DFT results

PET-OMAD-S (machine-learned potential) gives Ge3Hf4Ni4Sn [P-43m] a bulk modulus B of 140 GPa.